Au2In (I4/mmm) / DFT (LDA) / calculated band-gap energy 0.0 eV
CaIn2 (P63/mmc, #194), under biaxial strain of -2.4% in the (0001) plane / DFT (LDA) / near-Fermi-level density of states (DOS, window half-width ≈ 0.2 eV) 0.162 states/eV per atom / E(ε) − E(0) 13.38 meV/atom / average in-plane stress (tensile positive) -3.764 GPa
Co6TaW (P-6m2, #187), under biaxial strain of -1.2% in the (11-20) plane / EAM (force field) / volume per atom 12 A^3/atom
CaCuO2 (P4/mmm, #123) / DFT (LDA) / near-Fermi-level density of states (DOS, window half-width ≈ 0.2 eV) 0.173 states/eV per atom / Fermi velocity averaged over the Fermi surface 6.749 10⁵ m/s
CoFe2Ni2Pt5 (P4mm, #99), under biaxial strain of -0.5% in the (100) plane / DFT-PBE / c lattice constant 18.45 Å / density 15.47 g/cm³ / average nearest-neighbor distance ⟨dNN⟩ 2.654 Å / shortest Pt–neighbor distance in the first coordination shell 2.628 Å / longest Pt–neighbour distance in the first coordination sphere 2.723 Å / ε⊥ (normal to the (100) plane) 0.359 %
Sr2HfSnO6 (P4/mmm) / vdW-DF-C09 / E_f -3.2 eV per atom
HfO3Sr (Imma, #74), under biaxial strain of +1.5% in the (001) plane / DFT-PBE / electron band mass 0.60 mₑ
O8Si3Zr (Fmm2, #42), under biaxial strain of +1.5% in the (100) plane / DFT-r2SCAN / longest Si–neighbour distance in the first coordination sphere 1.624 Å / ε⊥ (normal to the (100) plane) -1.510 %